Calculations on HfVCSi [R3m, #160] with CHGNet 0.3.0 (machine-learned potential) yield a volume of 13.6 Å³ per atom.
With r2SCAN meta-GGA, we obtain for zinc-blende CdTe [F-43m] (+0.8% uniaxial strain along [001]) an energy relative to the unstrained cell of 0.172 meV/atom and a uniaxial stress, positive in tension of 0.193 GPa.
With DFT (PBE), we obtain for BaPSe3 [P21/c] (remark: doubtful) an electron effective mass of 1.02 electron masses.
With r2SCAN meta-GGA, we obtain for Ga$_{4}$P$_{2}$AsSb [Amm2, #38] (+3% [100] uniaxial strain) a longest distance from Sb to its first shell of neighbours of 2.576 Å and a mean transverse strain of -0.643 %.